Formula	Method	Remark	Material density [g/cm3]	Young's modulus [GPa]	Average number of nearest neighbors per cation	Mean bond length [angstrom]	Energy of formation [eV per atom]
(SnO2)0.594(ZnO)0.365(In2O3)0.042 glass	r2SCAN+rVV10	a learned potential made the glass	6.355	116	5.31	2.054	-1.71